Simulation summary

Calculations on a (11-20)-oriented surface of KMgSbCl6 (space group P312) (13.4 Å film) with HSE06 hybrid DFT yield a mean distance to the nearest neighbour of 2.514 Å, a distance between the film's outermost nuclei of 12.54 Å and a shortest distance between two atoms of 2.285 Å.
With r2SCAN+D3(BJ), we obtain for a two-dimensional crystal of plutonium triiodide (space group Cmcm) (1 layer) an ionization potential of 5.57 eV.
With r2SCAN+D3(BJ)-ATM, we obtain for a neutral Zn vacancy (next to 3 S and 1 Se) in Hg2Zn2S3Se (space group Pm) (32-atom cell, from the pure elements) (remark: doubtful: it includes the strain energy of another functional's geometry) a defect formation energy of 3.75 eV.
Calculations on a (100)-oriented surface of Cs4RhO4 (space group I4/m) (12.9 Å film) with sX-LDA (remark: not the ground state) yield a calculated band gap of 1.25 eV.
Calculations on the (110) surface of Pd4CuAl3 (space group P4/mmm) (6.4 Å film) with HSE06 hybrid DFT (remark: doubtful: it includes the strain energy of another functional's geometry) yield a surface energy of 1.33 J/m².
Calculations on silicon ditelluride (space group C2/c) with HSE06+D3(BJ) yield a calculated band gap of 0.26 eV.
With rev-vdW-DF2, we obtain for GeSSe (space group P21/c) a mean distance from S to its 2 nearest neighbours of 2.248 Å.
With DFT-LDA, we obtain for a (001)-oriented surface of Zr3Cu4Al2 (space group C2/m) (14.1 Å film) a work function of 3.78 eV.
With HSE06 hybrid DFT, we obtain for a Sn atom occupying a P lattice site in montebrasite (LiHAlPO5) (1 in 4) a substitution energy of 7.36 eV.
Calculations on a Sb atom occupying a Ti lattice site in TiGe3O8 (space group Pmmm) (1 in 4) with DD-PBE0 yield a calculated widest gap near the Fermi level of 2.084 eV, a calculated gap between filled and empty levels of 1.612 eV, a net spin moment of the cell of 1 μB and a largest spin moment on one atom of 0.428 μB.
Calculations on a Ga atom occupying a Co lattice site in Co2HfSi2 (space group I4/mmm) (1 in 10) with r2SCAN meta-GGA yield a substitution energy of 1.87 eV.
With WC, we obtain for a neutral Se vacancy (6-fold site) in Sr3La3ScSe8 (space group R-3m) (30-atom cell) a density of states within about 0.4 eV of the Fermi level of 0.424 states/eV per atom.
With r2SCAN meta-GGA, we obtain for a (10-10)-oriented surface of La6GaSn2 (space group P-62m) (21.2 Å film) a surface energy of 0.90 J/m².
With HSEsol, we obtain for a (11-20)-oriented surface of Ti3MoC4 (space group R-3m) (7.6 Å film) a work function of 4.12 eV.
With optPBE-vdW, we obtain for ThOHCl (space group R-3m) a calculated widest gap near the Fermi level of 3.699 eV and a calculated gap between filled and empty levels of 3.699 eV.
Calculations on a Li atom occupying a W lattice site in alpha-tungsten(VI) oxide (space group P4/ncc) (1 in 8) with DFT (PBEsol) yield a substitution energy of 8.38 eV.
With AM05, we obtain for a (100)-oriented surface of Ca2Au2Cu (space group Immm) (6.3 Å film) a work function of 2.79 eV.
Calculations on LiBaGaP2 (space group C2/m) with GAM (remark: doubtful: it includes the strain energy of another functional's geometry) yield an energy of formation of -0.50 eV per atom.
With rMS-RPBEl, we obtain for the neutral N interstitial in Ta3Ti2VC6 (space group P-1) (24-atom cell, from the pure elements) (remark: doubtful: it includes the strain energy of another functional's geometry) a defect formation energy of 4.75 eV.
With AM05, we obtain for Lu3ScH4O4Se4 (space group Cm) a mean electron mass of 1.28 electron masses.
With r2SCAN meta-GGA, we obtain for a (010)-oriented surface of ScIn2GaN4 (space group C2/m) (6.4 Å film) a calculated band gap of 0.47 eV.
Calculations on a neutral Cd vacancy in OsCd2C6N6 (space group P-31m) (30-atom cell) with HSE06 hybrid DFT yield a calculated widest gap near the Fermi level of 2.494 eV, a calculated gap between filled and empty levels of 0.922 eV, a net spin moment of the cell of 2 μB and a largest spin moment on one atom of 0.494 μB.
Calculations on a film with its surfaces parallel to the (0001) planes of Ca3Mg4Y2 (about 10 Å thick (on the ordered crystal's own axes), with Ba for the outermost Ca) with r2SCAN meta-GGA yield a work function of 1.78 eV.
Calculations on a neutral Rh vacancy in RhPdNi2Ge2 (space group P4mm) (24-atom cell) with r2SCAN+rVV10 yield a density of states within about 0.4 eV of the Fermi level of 0.346 states/eV per atom.
Calculations on the (010) surface of InGaP2 (space group Cm) (10.0 Å film) with PBEsol+D3(BJ) yield an electron affinity of 4.15 eV.
Calculations on a neutral Nb vacancy in K3TiNb2O9 (space group P-3m1) (30-atom cell) with r2SCAN+D3(BJ) yield a density of states within about 0.4 eV of the Fermi level of 0.351 states/eV per atom.
With DFT (PBEsol), we obtain for a neutral B vacancy (site 2 of 6) in B8N3P4As (space group Pmm2) (64-atom cell) a calculated widest gap near the Fermi level of 0.407 eV and a calculated gap between filled and empty levels of 0.000 eV.
With HSE06 hybrid DFT, we obtain for In3Ti2SnO6 (space group C2/m) (remark: doubtful: the cell isn't fully relaxed) a net moment of 0.24 μB per atom.
With DFT (PBEsol), we obtain for the (100) surface of Y8Ag2Ga (space group C2/m) (8.4 Å film) a density of states within about 0.2 eV of the Fermi level of 1.309 states/eV per atom.
With mTASK, we obtain for a (110)-oriented surface of cesium lead triiodide (space group Cmcm) (9.0 Å film) a calculated band gap of 3.87 eV.
With HISS, we obtain for a (010)-oriented surface of CdHg2Zn2Se5 (space group Imm2) (8.3 Å film) an ionization potential of 6.21 eV.
Calculations on a (100)-oriented surface of RuCo2Ni2 (space group C2/m) (7.2 Å film) with SevenNet-0 (machine-learned potential) yield a surface energy of 2.02 J/m².